First-principles data

compound	symmetry	case	experimental value	theory	remark	bulk modulus [GPa]
anti-ReO3-type Na3N	-	-	-	PBEsol	-	23
tetragonal NbRu2Pt	P4/mmm, no. 123	-	-	PET-OMat-S (machine-learned potential)	-	257
triclinic BiTe2Cl4	P-1, no. 2	-	-	PET-OMat-S+D3(BJ) (machine-learned potential)	-	10
tetragonal Na2InAlTe4	I-4, no. 82	-	-	PET-OMat-S (machine-learned potential)	doubtful: it relaxed to a cell whose proportions differ from the given one's by over 8%	21
hexagonal La2PdAs2	P63/mmc, no. 194	-	-	PET-OMAD-S (machine-learned potential)	-	79
V5CrMn6	Immm	-	-	MACE-MPA-0 (machine-learned potential)	-	222
BaAu3Ni2	P6/mmm	-	-	r2SCAN	-	108
cubic Nb6MnAl	Pm-3, no. 200	-	-	HSE06	-	193
orthorhombic ZnSiO3	Amm2, no. 38	using the ZnGeO3 cell parameters	ZnSiO3 (high-pressure P21/c clinopyroxene): bulk modulus 68 GPa (K0 of high-pressure phase)	SOGGA	-	64
SrAg5	F-43m	-	-	PET-OMat-S (machine-learned potential)	-	58
trigonal Ta2Sn2S7Se	P3m1, no. 156	-	-	r2SCAN+rVV10	-	41
tetragonal Cd3BeS3Se	P4/mmm, no. 123	-	-	PET-MAD-S 1.6 (machine-learned potential)	-	82
cubic ErNiSb	F-43m, no. 216	using the ErNiBi cell parameters	-	PBEsol	-	68
rhombohedral BaZrN2	R-3m, no. 166	-	-	SevenNet-0 (machine-learned potential)	-	134
orthorhombic ordered Mg0.5Cd0.5Se	Amm2, no. 38	-	-	r2SCAN	-	27
monoclinic Ca2Ag2GaSn3	Cm, no. 8	under 0.5 GPa	-	PBEsol	-	60
tetragonal Ta8Sb	I4/mmm, no. 139	-	-	PET-OMat-S (machine-learned potential)	doubtful: the cell is unstable against strain in DFT	172
RbKCdO2	I4mm	-	-	PBEsol	-	30
hexagonal LaSH	P-6m2, no. 187	-	-	r2SCAN	-	83
monoclinic MgCd5Se3Te3	Pm, no. 6	-	-	SevenNet-0 (machine-learned potential)	-	37
V2WMn2	R-3m	-	-	r2SCAN	-	259
W3Si2	P4/mbm	-	-	PBEsol	-	267
Ta5Pd	C2/m	-	-	EAM (force field)	-	179
rhombohedral Cd3Be2Se4Te	R3m, no. 160	-	-	PBEsol	-	54